DFT results

compound  case  theory  remark  ¹⁷O quadrupolar coupling constant C_Q [MHz]
low-density a-InGaZnO₄ (ρ = 5.24 g/cm³)  O atom (bonded to 2 In and 1 Zn; 3.41 Å from the defect) at an O vacancy holding two H (charge +2; as one H on metal and a hydroxyl; the missing O was bonded to 2 In and 2 Zn; nearest metals Zn at 1.9 Å, Zn at 2.0 Å, In at 2.3 Å, In at 2.7 Å and Ga at 3.5 Å)  HSE06 on r2SCAN geometries  such values missed their lab check; a learned potential made the glass  6.52